DFT results

Ca2CdI6 (No. 12) was studied in HISS, where its calculated direct band gap equals 3.947 eV. V_Ge⁰ (next to 1 Ge and 3 Sn) in SnGe (No. 8) (36-atom cell) was studied in r2SCAN+SOC, where its DOS within ~0.4 eV of E_F equals 0.211 states/eV per atom. P_S (site 2 of 2) in KHS (No. 26) (1 in 8) was studied in evGW0@r2SCAN, where its calculated electronic gap between occupied and empty levels equals 4.051 eV. Within HSE06 hybrid DFT, Sr2ScZrO6 (No. 14) is found to have a DOS within ~0.4 eV of E_F of 0.685 states/eV per atom. The (101) surface of YAu4Sn (No. 123) (13.5 Å film) was studied in PET-OMat-S (machine-learned potential), where its surface energy γ equals 0.90 J/m². Within r2SCAN meta-GGA, Rh3Cu2Ag2 (No. 63) is found to have an avg. distance from Ag to its 12 NNs of 2.741 Å. Within r2SCAN meta-GGA, the (101) surface of Mo4BSi (No. 124) (7.4 Å film) is found to have a DOS within ~0.2 eV of E_F of 0.589 states/eV per atom. Within r2SCAN+rVV10, Sn4Sb3AsS2Te8 (No. 8) (remark: doubtful: it includes the strain energy of another functional's geometry) is found to have a mixing energy relative to Sn2Sb2STe4 and Sn2As2STe4 in the P-3m1 structure of 2.752 meV/atom. Within WC, Au_Pt in C15 LaPt2 (1 in 16) is found to have a DOS within ~0.4 eV of E_F of 0.519 states/eV per atom. The (010) surface of HgZn2S3 (No. 43) (11.7 Å film) was studied in r2SCAN meta-GGA, where its surface energy γ equals 0.38 J/m². MnFe3Co4Ni8 (No. 25) was studied in HSEsol, where its DOS within ~0.4 eV of E_F equals 0.302 states/eV per atom, its spin polarization near the Fermi level equals -28.51 % and its largest single-site spin moment (m_max) equals 3.852 μ_B. Within r2SCAN meta-GGA, Sn_Al (site 2 of 4) in Ti7Cu3Al4 (No. 99) (25% Sn) is found to have an a of 2.861 Å, a cell parameter along the c axis of 26.76 Å, an average distance from the impurity site to the 12 nearest atoms of 2.951 Å and a ΔV/V (per-atom volumes) of 3.222 %. Within r2SCAN meta-GGA, S_O (site 4 of 4) in Ba3Sn2O7 (No. 65) (1 in 14) is found to have a ΔE_sub of 1.22 eV. The (100) surface of Pt2Pd2Ni5 (No. 12) (20.8 Å film) was studied in HSE06 hybrid DFT (remark: doubtful: the cells may be in different spin or electronic states, so their differences needn't come from the stated change), where its net magnetization equals 0.70 μB/atom. Co_Zn in Sc3ZnN2 (No. 194) (1 in 8) was studied in DFT (PBEsol), where its DOS within ~0.4 eV of E_F equals 0.523 states/eV per atom and its spin polarization near the Fermi level equals -6.69 %. Within AM05, As_O in ZnAlNO (No. 26) (1 in 8) (remark: doubtful: the moment doesn't fit the electron count, so bands are partly filled on this k-mesh) is found to have a net magnetic moment of the simulation cell (spin only) of 0.900 μ_B and a largest single-site spin moment (m_max) of 0.404 μ_B.